TiZrVSe6 in R3, rhombohedral was studied in r2SCAN+rVV10, where its mean density of states in a window of roughly ±0.2 eV centred on E_F equals 0.372 states/eV per atom, its spin polarization near the Fermi level equals 68.82 % and its maximum local spin moment equals 1.435 Bohr magnetons.
Within TM, Cu2GeS3 in Imm2, orthorhombic is found to have a mean density of states in a window of roughly ±0.2 eV centred on E_F of 0.076 states/eV per atom.
TaPd5 in Cmmm, orthorhombic (+2.4% biaxial strain in the (010) plane, other dimensions held) was studied in DFT (r2SCAN), where its mean density of states in a window of roughly ±0.2 eV centred on E_F equals 0.498 states/eV per atom, its strain energy equals 22.13 meV/atom and its mean in-plane stress (negative in compression) equals 9.128 GPa.
Within DFT-PBEsol, Nb3MoAl2C2 in P3m1 is found to have a mean density of states in a window of roughly ±0.2 eV centred on E_F of 0.383 states/eV per atom, a Hill-averaged shear modulus G_H of 122.6 GPa, an E_VRH of 301.9 GPa, a single-crystal elastic constant C11 of 333.0 GPa, a single-crystal elastic constant C12 of 88.38 GPa and a single-crystal elastic constant C13 of 134.7 GPa.
1T-TaS2 in P-3m1 was studied in DFT (r2SCAN), where its mean density of states in a window of roughly ±0.2 eV centred on E_F equals 0.543 states/eV per atom and its average electron speed at the Fermi level equals 4.930 10⁵ m/s.
Within r2SCAN+rVV10, Rb2AgF5 in P4/mmm is found to have a mean density of states in a window of roughly ±0.2 eV centred on E_F of 0.631 states/eV per atom.
Ta2VMo3 in P4/mmm was studied in DFT (LDA), where its mean density of states in a window of roughly ±0.2 eV centred on E_F equals 0.698 states/eV per atom.
Within DFT (r2SCAN), TiAl in Cm is found to have a mean density of states in a window of roughly ±0.2 eV centred on E_F of 0.463 states/eV per atom, an unscreened plasma energy averaged over polarisation directions of 3.384 eV and a bulk resistivity × MFP, directional mean of 17.59 10⁻¹⁶ Ω m².
Within OFR2, NbTaAl in Imma is found to have a mean density of states in a window of roughly ±0.2 eV centred on E_F of 0.709 states/eV per atom.
Within hybrid DFT (HSE06), Mg4Pt3AuGa2 in C2 is found to have a mean density of states in a window of roughly ±0.2 eV centred on E_F of 0.271 states/eV per atom.
Within DFT (r2SCAN), HgSnSe in Cmme, orthorhombic (+2% biaxial strain in the (001) plane) is found to have a mean density of states in a window of roughly ±0.2 eV centred on E_F of 0.110 states/eV per atom.
Within vdW-DF-cx, CoNiZn2 in P4/mmm, tetragonal is found to have a mean density of states in a window of roughly ±0.2 eV centred on E_F of 0.640 states/eV per atom and an average electron speed at the Fermi level of 2.800 10⁵ m/s.
Ti4ZrN4 in I4/m, tetragonal (on the lattice of Hf4ZrN4) was studied in HSEsol, where its mean density of states in a window of roughly ±0.2 eV centred on E_F equals 0.434 states/eV per atom.
Within DFT-PBEsol, Fe2CoNi3 in P2/m, monoclinic is found to have a mean density of states in a window of roughly ±0.2 eV centred on E_F of 0.770 states/eV per atom, a spin polarization near the Fermi level of -55.93 % and a maximum local spin moment of 2.594 Bohr magnetons.
D019 MoIr3 (-1.2% biaxial strain in the (11-20) plane) was studied in DFT (LDA), where its mean density of states in a window of roughly ±0.2 eV centred on E_F equals 0.589 states/eV per atom.
SbTe2 in C2/m, monoclinic was studied in PBEsol+D3, where its mean density of states in a window of roughly ±0.2 eV centred on E_F equals 0.481 states/eV per atom.
Within DFT-PBEsol, MgGaP in P4/nmm, tetragonal is found to have a mean density of states in a window of roughly ±0.2 eV centred on E_F of 0.378 states/eV per atom, a single-crystal elastic constant C11 of 71.32 GPa, a single-crystal elastic constant C12 of 103.5 GPa, a single-crystal elastic constant C13 of 25.85 GPa, a single-crystal elastic constant C33 of 107.1 GPa and a single-crystal elastic constant C44 of 32.12 GPa.
Within r2SCAN+rVV10, VTe2 in P-3m1 is found to have a mean density of states in a window of roughly ±0.2 eV centred on E_F of 0.747 states/eV per atom, an average electron speed at the Fermi level of 2.427 10⁵ m/s, a spin polarization near the Fermi level of 73.87 % and a maximum local spin moment of 1.618 Bohr magnetons.
Within r2SCAN+SOC, MgWRh2 in P4/mmm (+1.5% biaxial strain in the (100) plane) is found to have a mean density of states in a window of roughly ±0.2 eV centred on E_F of 0.603 states/eV per atom, an average electron speed at the Fermi level of 5.263 10⁵ m/s and a mean in-plane stress (negative in compression) of 4.621 GPa.
SrPd2In5 in Immm was studied in HSE03, where its mean density of states in a window of roughly ±0.2 eV centred on E_F equals 0.293 states/eV per atom.
Within BLYP, SrMo2Si2C in P4/mmm (+3.6% shear strain between [100] and [001]) is found to have a mean density of states in a window of roughly ±0.2 eV centred on E_F of 0.527 states/eV per atom, a strain energy of 5.077 meV/atom and a σ_shear of 2.584 GPa.
Within HISS+SOC, SrMgPdSi2 in I-4m2, tetragonal is found to have a mean density of states in a window of roughly ±0.2 eV centred on E_F of 0.243 states/eV per atom.
Within SG4, B2 CoGa (+1% uniaxial strain along [001]) (remark: doubtful: the average over energy may be far from the value at the Fermi level itself, and can even change the other way) is found to have a mean density of states in a window of roughly ±0.2 eV centred on E_F of 0.674 states/eV per atom and an average electron speed at the Fermi level of 2.703 10⁵ m/s.
delafossite PdCoO2 (at 7.5 GPa) was studied in TM, where its mean density of states in a window of roughly ±0.2 eV centred on E_F equals 0.123 states/eV per atom.
ZrHf2CN2 in Imm2, orthorhombic was studied in SOGGA, where its mean density of states in a window of roughly ±0.2 eV centred on E_F equals 0.260 states/eV per atom.
Within DFT (LDA), V2Al3 in C2/m, monoclinic (+2% uniaxial strain along [001]) is found to have a mean density of states in a window of roughly ±0.2 eV centred on E_F of 0.433 states/eV per atom.
BaLaAl2O6 in Fm-3m, cubic was studied in DFT (r2SCAN), where its mean density of states in a window of roughly ±0.2 eV centred on E_F equals 0.782 states/eV per atom.
Within DFT-PBEsol, LuNbSi in P4/nmm, tetragonal (on the lattice of YNbSi) is found to have a mean density of states in a window of roughly ±0.2 eV centred on E_F of 0.982 states/eV per atom.
Within DFT-PBEsol, Zr2SnN in R3m, rhombohedral (on the lattice of Ti2SnN) is found to have a mean density of states in a window of roughly ±0.2 eV centred on E_F of 0.292 states/eV per atom, an average electron speed at the Fermi level of 7.077 10⁵ m/s, an unscreened plasma energy averaged over polarisation directions of 5.516 eV, an unscreened plasma energy in the basal plane of 6.331 eV, an intraband plasma energy for polarisation parallel to the c axis of 3.337 eV and a bulk resistivity × MFP, directional mean of 12.22 10⁻¹⁶ Ω m².
Within LAK, WSi in P213, cubic is found to have a mean density of states in a window of roughly ±0.2 eV centred on E_F of 0.526 states/eV per atom.
TaO in P4/nmm, tetragonal (-1.2% uniaxial strain along [001]) was studied in optPBE-vdW, where its mean density of states in a window of roughly ±0.2 eV centred on E_F equals 0.633 states/eV per atom and its average electron speed at the Fermi level equals 4.102 10⁵ m/s.
Within DFT (LDA), NbO in Pm-3m, cubic (+1% biaxial strain in the (110) plane) is found to have a mean density of states in a window of roughly ±0.2 eV centred on E_F of 0.386 states/eV per atom, a strain energy of 3.625 meV/atom and a mean in-plane stress (negative in compression) of 5.067 GPa.